First-principles data

| formula | symmetry | functional | remark | result |
|---|---|---|---|---|
| NbSe2 | P63/mmc | DFT-LDA | doubtful | density of states within about 0.4 eV of the Fermi level 0.706 states/eV per atom |
| RhRu3 | P-6m2 | DFT (PBE) | - | computed band gap 0.0 eV |